Crystal; Space group; Method; CIELAB lightness L*; a*; CIELAB yellow-blue coordinate b*; C*
Ca2TiRh4As3; P-4m2; r2SCAN meta-GGA; 75; 2; 2; 2
ErRh2Si2; I4/mmm; r2SCAN meta-GGA; 79; -4; 11; 12
YNi3Al9; R32; r2SCAN meta-GGA; 77; -1; -4; 4
Sc3Ru3SiP2; P-62m; r2SCAN meta-GGA; 74; 4; 0.00; 4